Within r²SCAN-D4//ωB97X-D3(BJ), gaseous Ru(C2H4)(CO)⁺ (doublet, cation of: carbonyl(ethylene)ruthenium) is found to have a ΔE_elec (quartet − doublet) of 0.54 eV.
The etch step (*Si)SiF3 + *Ge-F → *Si + *Ge + SiF4(g) (SiF4 leaving, with a neighbour's F; once the site has reacted with 2 F2) on Si₀.₅Ge₀.₅(100)-(2×1) with its dimer atoms each bearing one F (Si site with initial bonds d(Si–F) = 1.56, 1.59 and 1.60 Å, d(Si–Si) = 2.34 Å, A_cell = 1.22 nm²) was studied in HSE06-D3(BJ)//r²SCAN+rVV10 (remark: not checked against measurements; one random arrangement of the alloy), where its energy change of the step to separated products, at the best site found equals 0.01 eV and its ΔE_rxn before desorption of the products equals -0.28 eV.
the gas-phase reaction Pt(CO)4 → Pt(CO)3 + CO was studied in r²SCAN-D4//PBE0-D3(BJ) (remark: not checked against measurements), where its bond dissociation enthalpy, ΔH_298 equals 71.3 kJ/mol.
Within ωB97M-V//ωB97X-D3(BJ), the gas-phase dissociative electron attachment e⁻ + SnMe3(CH2SiMe3) → SnMe3 + CH2SiMe3⁻ (remark: not checked against measurements) is found to have a thermochemical threshold at 0 K of 2.18 eV.
Cu on C's site in C [Fd-3m] (charge +1, spin 1, about C3v symmetry, nucleus: C with 4 C at 1.54 to 1.56 Å, 2.95 Å from the atom with the most spin, mean of 3 alike) was studied in DFT-HSE06, where its smallest-magnitude principal component of the carbon-13 HFC tensor equals 2.58 MHz, its principal ¹³C hyperfine coupling constant of intermediate magnitude equals 3.90 MHz, its principal ¹³C hyperfine coupling constant of largest magnitude equals 4.28 MHz and its core contribution to A_iso(¹³C) equals -0.82 MHz.
The reaction [C5HF6O2]* + HfCp(NMe2)3 → NMe2* + [C5HF6O2]Hf(C5H5)(NMe2)2 (HfCp(NMe2)3 = (cyclopentadienyl)tris(dimethylamido)hafnium) at a full inhibitor layer of hexafluoroacetylacetone (enol) (bound by Hhfac + NH2* → C5HO2F6* + NH3; 1.7 per nm²) on amorphous Si3N4 with 4.3 NH2 and 4.3 NH per nm² (1.16 nm² cell) was studied in optB88-vdW//r²SCAN+rVV10 (remark: not checked against measurements; a higher saddle may lie on the way; its edge-sharing tetrahedra may be unusually reactive; one patch of a glass that a learned potential made; the slab has a lower form), where its saddle-point energy relative to the isolated reactants equals 2.04 eV and its activation barrier from the adsorbed state equals 2.96 eV.
An O atom (in C6H18HfN3O3; bonded to C, O and Hf) of the adsorbed product of the step O-Hf(NMe2)3* + O3 → O-Hf(NMe2)2(NMeCH2-OOOH)* (earlier: Hf(NMe2)4 binds at O-H and loses NMe2 as HNMe2) on (-111)-oriented monoclinic HfO₂ after surface hydroxylation (2.3 × 10¹⁴ terminal and 2.3 × 10¹⁴ bridging OH groups/cm²) (0.76 nm⁻² coverage) was studied in r²SCAN on r²SCAN+rVV10 geometries (remark: the product may have lower forms), where its Bader charge on O in the ground state equals -0.69 e.
Within PBEsol ΔSCF on r²SCAN+rVV10 geometries, a C atom (in C6H15O3Si; bonded to 3 H and C; 2.7 Å above the adsorbate-free surface's top heavy atom) of reacted Si(OEt)4 (split into C6H15O3Si (on Ir and O) and C2H5O (on Ir)) on Ir(111)-(2×2) with 0.25 ML of O in fcc sites (0.98 nm⁻² coverage) (remark: not checked against measurements; other products may be lower) is found to have a core-level C 1s binding-energy shift (relative to C bonded to 3 H and C in gaseous Si(OEt)4, after adding the adsorbate-free surface's work function) of -0.54 eV.
the gas-phase protolysis SiCl4 + HI → SiCl3I + HCl was studied in transition-state theory with Eckart tunneling on PBE0-D3(BJ)//ωB97X-D3(BJ) (remark: the same calculation in ωB97M-V missed its lab check on rates), where its log₁₀[k_∞(100 °C)/(cm³ molec⁻¹ s⁻¹)] equals -35.3, its log₁₀[k_∞(200 °C)/(cm³ molec⁻¹ s⁻¹)] equals -30.5, its log₁₀[k_∞(300 °C)/(cm³ molec⁻¹ s⁻¹)] equals -27.4 and its log₁₀[k_∞(400 °C)/(cm³ molec⁻¹ s⁻¹)] equals -25.2.
Within DFT-r2SCAN, P-for-Si substitution at the (112)[1-10] symmetric tilt grain boundary in WSi₂ with the C11b structure (Si substitutional site, 2.8 Å off the boundary plane, 1 solute/0.82 nm²) (remark: not checked against measurements) is found to have an E_seg vs. substitutional solute in bulk WSi₂ (E_seg < 0: segregation favored) of -0.15 eV.
Within HSE06-D3(BJ)//r²SCAN+rVV10, the reaction Ga (adatom) + Si (top layer) → Ga (top layer) + Si (adatom) (an adatom's exchange into the top layer) on unpassivated, adsorbate-free Si(001) surface, 2×1 (lateral cell area of 2.36 nm²) (remark: not checked against measurements; a bare dimer is flat rather than buckled in some state) is found to have an activation energy barrier (E_a) of 1.30 eV and an activation energy for the back reaction of 0.64 eV.
a pair of neutral P and Hf atoms in vacuum (ΔE = E_pair − ΣE_atom, lowest electronic state identified) was studied in scalar-relativistic r²SCAN (remark: not checked against measurements; lacks spin-orbit coupling, which matters here), where its two-body interaction energy at 0.9 Å separation equals 190.2 eV, its two-body interaction energy at 1 Å separation equals 119.5 eV, its two-body interaction energy at 1.1 Å separation equals 75.40 eV, its two-body interaction energy at 1.2 Å separation equals 48.10 eV, its two-body interaction energy at 1.3 Å separation equals 30.85 eV and its two-body interaction energy at 1.4 Å separation equals 19.14 eV.